Calculated properties

With PBE0-D3(BJ), we obtain for the gas-phase reaction AlCl3(PH3) → AlCl3 + PH3 a reactant Al-P distance to the leaving group of 2.474 Å, a total Wiberg-Mayer bond order to the leaving ligand of 0.53, a compliance-based force constant of the bond that breaks of 79 N/m, a total Bader charge of the departing ligand in the reactant complex of 0.05 e and a D_e to unrelaxed fragments of 124 kJ mol⁻¹.

Calculations on a tetragonal PbZr0.5Ti0.5O3(001) film (space group P4mm) between two short-circuited NbO2-terminated SrNbO3(001) electrodes (17 cation planes thick, ending in PbO, ordered alloy, cubic perovskite SrNbO3 strained to fit the film, abrupt single-domain model) with spin-polarized r2SCAN+rVV10 on geometries relaxed without spin (remark: the same calculation in r2SCAN+rVV10 missed its lab check; sensitive to spin; carriers spilled into the film in r2SCAN+rVV10, so barriers and fields reflect a pinned band edge, not the interface; includes any change in the interface's bonding) yield a Φ_n(P away from electrode) − Φ_n(P toward electrode) of 0.35 eV.

Calculations on a silicon dangling bond backed by two Si and one O near the interface of SiO2 on Si0.75Ge0.25(001) biaxially strained to Si (0.7 Å into the Si0.75Ge0.25 from interface 2, total charge 0, reaction: Si• + HF → Si-F + H) with r²SCAN (remark: one path at one site in one model; the released atom ends up bonded, not free; only H's modes are counted, with one too many at the saddle; not checked against measurements) yield a zero-point energy of the transition state minus that of the reactant state, with hydrogen of -0.157 eV, a ZPE correction to E_a,fwd with D in place of H of -0.111 eV, a ZPE correction to the reverse activation energy (H) of -0.044 eV, a ZPE(transition state) − ZPE(final state) for deuterium of -0.031 eV, a reaction ZPE change, products minus reactants, with ¹H of -0.113 eV and a zero-point energy contribution to ΔE of reaction, with deuterium of -0.080 eV.

Calculations on a Ga atom (with a share of the trapped electrons; neighbours O at 1.86, 1.88 and 1.90 Å; nearest metal In at 2.64 Å; 2.19 Å from the defect) at an O vacancy holding one H (charge -1; as H on metal; the missing O was bonded to 2 Ga and 1 Zn; nearest metals Ga at 2.0 Å, Ga at 2.2 Å, In at 2.6 Å, Zn at 2.6 Å and Ga at 3.3 Å) in reduced-density amorphous InGaZnO4 (ρ = 5.24 g cm⁻³) with r²SCAN (remark: a learned potential made the glass; it may ionize in a larger cell; metals trap two of the electrons, and in HSE06 such forms are almost never as stable as charge +1) yield a gain ΔN_s in sphere-integrated s-state occupation, referenced to the same atom in the defect-free system of 0.09.

Calculations on adsorbed SiH3SiH2 on the Si-terminated (111) surface of CoSi2 at a preadsorbed Si coverage of 16.1 atoms nm⁻² (1.12 nm² cell) with rev-vdW-DF2 (remark: this method missed its lab check on clean surfaces) yield a formation energy relative to SiH4(g) and H2(g) of -0.78 eV.

With PBE0-D3(BJ)//ωB97X-D3(BJ), we obtain for the gas-phase dissociative electron attachment e⁻ + TaF4(NHtBu) → TaF3(NHtBu)⁻ + F (remark: not checked against measurements) a minimum energy thermochemically required for the reaction at 0 K of 4.86 eV.

Calculations on the protolytic elimination of HCl from Al(CH3)2Cl + N2H4 to form Al(NH2NH)(CH3)2 in the gas phase with collision-limit rate theory on ωB97M-V//ωB97X-D3(BJ) (remark: this method missed its lab check on rates; no saddle was found, and the real rate may be far lower; the pair may be trapped as a complex; a second search found a slower path, over a saddle) yield a log₁₀ of the upper-bound fraction of reactive collisions at 100 °C (infinite-pressure limit) of -11.3, a log₁₀ of the upper-bound fraction of reactive collisions at 200 °C (infinite-pressure limit) of -9.1, a log₁₀ of the upper-bound fraction of reactive collisions at 300 °C (infinite-pressure limit) of -7.6 and a log₁₀ of the upper-bound fraction of reactive collisions at 400 °C (infinite-pressure limit) of -6.6.

With r²SCAN, we obtain for substitutional V on the Ag site at the (111) intrinsic stacking fault in silver (Fm-3m) a local magnetic moment on V in the site adjacent to the fault plane of 2.91 μB and a μ(V) far from the fault of 2.89 μB.

With ωB97M-V//r2SCAN+rVV10, we obtain for the reaction N-SiCl3* + N2H4 → N-SiCl2(NHNH2)* + HCl (co-reactant's ligand exchange; following N-H* + SiCl4 → N-SiCl3* + HCl; the grafted Si is bonded to one NH of the surface) on beta-Si3N4 (0001) surface, 6.0 NH2/nm² + 6.0 NH/nm² (1.50 nm² cell) (remark: not checked against measurements; other bonds change too) a reaction energy with both reactants and products at infinite separation of 0.28 eV, a product-complex energy relative to the separated reactants (products adsorbed, not yet desorbed) of -0.78 eV and a desorption energy E_des (gaseous product) of 1.07 eV.

Calculations on the reaction MoCl2* + H* → MoCl* + HCl* on Mo(110) with r2SCAN+rVV10//rev-vdW-DF2 (remark: this method puts whole depositions too far uphill) yield a surface reaction energy ΔE, each adsorbate in its own cell of 2.67 eV.

Calculations on the surface step Ru(OH)* + H* → Ru* + H2O* on a Ru(10-11) surface with optB88-vdW//rev-vdW-DF2 (remark: this method puts whole depositions too far uphill) yield a surface reaction energy ΔE, each adsorbate in its own cell of 0.94 eV.

Calculations on the intrinsic stacking fault (ISF) on (111) in cadmium telluride (F-43m) with r2SCAN with an RPA correction yield a planar fault energy of 6.1 mJ/m².

Calculations on polar orthorhombic (Pca21) ZrO2 with Ca on 3.12% of the cation sites and compensating vacancies on 1.56% of the O sites (clamped to the polar phase's (111) plane at +2% biaxial strain, in its own lowest orientation, one quasi-random Zr31CaO63 cell) with r²SCAN (remark: not checked against measurements) yield a ΔE relative to the polar Pca2_1 film of 0.0 meV per formula unit.

Calculations on the gas-phase dissociative electron attachment e⁻ + Al(OMe)2 → Al(OMe) + OCH3⁻ with PBE0-D3(BJ)//ωB97X-D3(BJ) (remark: not checked against measurements) yield a minimum energy thermochemically required for the reaction at 0 K of 1.26 eV.

With r²SCAN, we obtain for the F-for-O substitution in amorphous Ga-Zn oxide with 1 Ga to every 5 Zn (at an O site originally bonded to Zn at 1.82 Å, Zn at 2.05 Å, Zn at 2.12 Å, Zn at 2.18 Å) (remark: a learned potential made the glass; not checked against measurements; one site in one model) a ΔE for filling V_O with ½F2 (q = 0 → +1, E_F = E_CBM, negative if favorable) of -4.21 eV and a ΔE for filling V_O with ½F2 (q = +2 → +1, E_F = E_CBM, negative if favorable) of -4.15 eV.

Calculations on the gas-phase dissociative electron attachment e⁻ + Ge(OH)(hfac) → Ge(OH)⁻ + hfac (hfac: hexafluoroacetylacetonato) with ωB97M-V//ωB97X-D3(BJ) (remark: not checked against measurements) yield a minimum energy thermochemically required for the reaction at 0 K of 3.67 eV.

Calculations on gaseous BeCl2 (name: beryllium dichloride) with ωB97X-D3(BJ) yield a Hirshfeld atomic charge of Be of 0.38 e and a Hirshfeld charge per Cl atom of -0.19 e.

Calculations on the O–vacancy complex in iridium (Fm-3m) (vacancies in equilibrium, under 1 bar each of H2O and H2, if no compound forms) with r2SCAN+rVV10 on rescaled r2SCAN geometries (remark: not checked against measurements) yield a log10 of the equilibrium concentration of dissolved O in atoms per host atom at 100 °C of -58.1, a log10 of the equilibrium concentration of dissolved O in atoms per host atom at 400 °C of -32.8 and a log10 of the equilibrium concentration of dissolved O in atoms per host atom at 800 °C of -20.9.

Calculations on the etch step (*Ge)(*GeH)2GeH + H2O(g) + H2O(g) → (*Ge)(*GeH)2Ge(OH) + H2(g) + H2O(g) (H2O replacing H, with a second H2O as the proton's relay) on hydrogen-terminated germanium (110) with one Ge-H bond per top-layer atom (1.36 nm² cell) with HSE06-D3(BJ)//r2SCAN+rVV10 (remark: its k-points omit Γ, so the gap may be too wide) yield a calculated gap between the highest occupied and lowest unoccupied levels of the thin slab before reaction, including surface states of 2.47 eV, a vacuum-referenced highest occupied eigenvalue of the slab prior to the step of -5.15 eV, an E_LUMO (slab, before reaction, vs. vacuum) of -2.68 eV, a calculated thin-slab band gap including surface states at the transition state of 2.36 eV, a calculated E_g (thin slab with surface states, after the step, any gaseous product desorbed) of 2.47 eV and a position of the slab's highest occupied electronic level after the step and loss of any gaseous product (vacuum level set to zero) of -5.30 eV.

Calculations on dissociation of adsorbed H2 into 2 adsorbed H atoms on Al/Ir-terminated IrAl(110) with RPBE//rev-vdW-DF2 (remark: it probably has a faster way to split; the saddle is mainly another motion than the bond's breaking) yield a barrier height from the adsorbed reactant to the transition state of 0.21 eV and a saddle-point energy with respect to the gaseous reactant of 0.22 eV.

With HSE06, we obtain for substitutional Ga on the Li site in ferroelectric lithium niobate (remark: the host's gap is unsure) a charge-state transition level (2+/1+) referenced to the VBM of 4.59 eV and a charge-state transition level (2+/1+) under the CBM of 0.64 eV.

With ωB97M-V//ωB97X-D3(BJ), we obtain for the gas-phase electron-impact dissociative ionization e + AlBr2I → AlBr2⁺ + I + 2e (remark: not checked against measurements) a minimum energy thermochemically required for the reaction at 0 K of 10.85 eV.

Calculations on Rh(CH2CHCH2)2* → Rh(CH2CHCH2)(CH2CHCH)* + H* on Rh(111) with optB88-vdW//rev-vdW-DF2 (remark: the same calculation in rev-vdW-DF2 missed its lab check) yield a barrier height from the adsorbed reactant to the transition state of 0.45 eV.

Calculations on substitutional Se on the O site in ferroelectric orthorhombic hafnium oxide (on the 4a site with 3 Hf + 1 O neighbours at a mean 2.21 Å) with r²SCAN (remark: this charge state isn't settled; may be far off, from a poor partition) yield a Bader charge on Se for defect charge state q = -1 of -1.08 e, a Bader charge on Se for defect charge state q = -2 of -1.06 e, a Bader charge on Se for defect charge state q = -3 of -1.11 e and a Bader charge on Se for defect charge state q = -4 of -1.08 e.